Computed values

When Zn$_2$CdHg$_2$Se$_2$Te$_3$ (space group P1, no. 1) (P1 order with 59% unlike pairs) is calculated with PBEsol+D3 (remark: doubtful: it includes the strain energy of another functional's geometry), the energy relative to the Cm order with 54% unlike pairs is -0.414 meV/atom.
When YSc$_2$GaN$_4$ (yttrium scandium gallium nitride) (space group P1, no. 1) (P1 order with 50% unlike pairs) is calculated with GGA-PBEsol (remark: doubtful: it relaxed to a cell whose proportions differ from the given one's by over 8%), the energy relative to the Cm order with 54% unlike pairs is 11.76 meV/atom.